Simulation summary

Crystal & Symmetry & System & Functional & Result \\
\hline
monoclinic SnSe$_{3}$ & P2$_{1}$/m & (101)-oriented surface & r2SCAN+rVV10 & E$_{surf}$ 0.24 J m-2 \\
tetragonal Fe$_{5}$Ga$_{2}$Ge & I4/mmm & - & DFT (r2SCAN) & magnetic moment per atom 0.00 μ_B/atom \\
rhombohedral CaHfSb$_{2}$ & R$\bar{3}$m & - & DFT (PBEsol) & bulk modulus K 61 GPa \\
LaAuO3 & C2/m & (111) surface & DFT (r2SCAN) & E$_{surf}$ 0.62 J m-2 \\
monoclinic Ca$_{2}$Cd$_{2}$Bi$_{3}$ & C2/m & - & r2SCAN+rVV10 & enthalpy of formation -0.58 eV/atom \\
hexagonal LaNiI & P6$_{3}$/mmc & - & r2SCAN+rVV10 & volume per atom 29.2 Å3/atom \\
triclinic PtIn$_{8}$(PF$_{6}$)$_{7}$F$_{6}$ & P1 & - & DFT (r2SCAN) & ρ$_{calc}$ 3.87 g/cm3; E$_{compound}$ − E$_{competing}$ phases 183 meV atom⁻¹; cohesive energy 3.93 eV/atom \\
trigonal Hf$_{3}$TaAl$_{2}$C$_{2}$ & P3m1 & (10$\bar{1}$0)-oriented surface & DFT (LDA) & E$_{surf}$ 2.29 J m-2 \\
monoclinic Hf$_{4}$Co$_{2}$In$_{3}$Ga$_{2}$ & P2/m & - & DFT (r2SCAN) & magnetic moment per atom 0.00 μ_B/atom \\
La4YTe7 & C2/m & - & r2SCAN+rVV10 & ρ$_{calc}$ 6.00 g/cm3; cohesive energy 5.05 eV/atom; D(E$_{F}$) 0.171 per eV per atom \\
Hf4N5 & I4/m & face: (1 3 0), rich: N & DFT (r2SCAN) & E$_{surf}$ of the energetically preferred (130) termination in the N-rich limit 1.39 J m-2; work function Φ of the lowest-energy (130) surface termination at the N-rich limit 2.62 eV \\
tetragonal Hf$_{2}$TiSi$_{2}$ & P4/mbm & (100)-oriented surface & DFT (r2SCAN) & WF 3.77 eV \\
tetragonal BaSr$_{3}$Ti$_{4}$O$_{12}$ & P4/mmm & - & hybrid DFT (HSE06) & enthalpy of formation -3.26 eV/atom \\
SrPdGa3 & Cmcm & - & r2SCAN+rVV10 & magnetic moment per atom 0.00 μ_B/atom \\
Y3Cu4Sn4 & Immm & - & a learned potential, on slabs that it relaxed and DFT didn't & average surface energy of the equilibrium crystal shape from slabs relaxed with a machine-learned potential rather than DFT 1.33 J m-2; Wulff area fraction of the main facet family from slabs relaxed with a machine-learning potential but not with DFT 30 %; Wulff shape flatness (MLIP-relaxed slabs, no DFT relaxation) 1.171; elongation of the Wulff construction from slabs optimized with a machine learning interatomic potential but not with DFT 1.05; Wulff shape sphericity (MLIP-relaxed slabs, no DFT relaxation) 0.95 \\
monoclinic Lu$_{2}$WO$_{6}$ & P2/c & - & r2SCAN+U & enthalpy of formation -3.28 eV/atom \\
rhombohedral ScGa$_{3}$S$_{6}$ & R3 & - & hybrid DFT (HSE06) & calculated min. direct gap 2.21 eV; calculated band-gap energy (incl. SOC) 1.97 eV \\
monoclinic NiPt$_{3}$Si$_{4}$ & P2$_{1}$/m & (001)-oriented surface, nonmagnetic calculation & DFT (r2SCAN) & WF 4.95 eV \\
hexagonal V$_{2}$Cu$_{3}$Sb$_{4}$ & P6$_{3}$/mmc & (11$\bar{2}$0)-oriented surface, slab: large & RPBE & E$_{ads}$ of H$_{2}$O (RPBE) -0.31 eV; E$_{ads}$ of NH$_{3}$ (RPBE) -0.69 eV; difference in adsorption energies ΔΔE_ads(H$_{2}$O − NH$_{3}$) at the RPBE level 0.38 eV \\
triclinic Cu$_{16}$Zn$_{7}$FeSn$_{8}$Se$_{24}$S$_{8}$ & P1 & - & DFT (r2SCAN) & bulk modulus K 67 GPa \\
trigonal Hf$_{6}$In$_{2}$N & P$\bar{3}$m1 & - & DFT (r2SCAN) & rigidity modulus 59 GPa; modulus of elasticity in tension 154 GPa \\
orthorhombic MoZn$_{5}$ & Immm & - & DFT (r2SCAN) & enthalpy of formation 0.00 eV/atom \\
Fe5AlSi4 & P4/mmm & - & DFT (r2SCAN) & bulk modulus K 258 GPa \\
tetragonal Mg$_{4}$VO$_{5}$ & I4/m & start: r²SCAN & DFT (r2SCAN) & band gap of the r2SCAN starting point for G0W0 2.04 eV \\